Computed values

We ran DFT-r2SCAN on BaCd2F7 (space group I4/mmm) and found that its free-carrier plasma frequency is 1.02 eV, its Fermi velocity v_F (rms) is 0.78 ×10⁵ m/s, its ρ_0 × λ is 39.4 ×10⁻¹⁶ Ω m², its lowest plasma frequency ω_p is 0.94 eV, its largest intraband plasma frequency is 1.06 eV and its product of resistivity and electron mean free path along the most favourable axis is 36.1 ×10⁻¹⁶ Ω m².

We ran DFT-r2SCAN on Sc3CuGa2 (space group P4/mmm) and found that its free-carrier plasma frequency is 3.45 eV, its Fermi velocity v_F (rms) is 4.08 ×10⁵ m/s, its ρ_0 × λ is 17.8 ×10⁻¹⁶ Ω m², its lowest plasma frequency ω_p is 3.16 eV, its largest intraband plasma frequency is 3.59 eV and its product of resistivity and electron mean free path along the most favourable axis is 16.8 ×10⁻¹⁶ Ω m².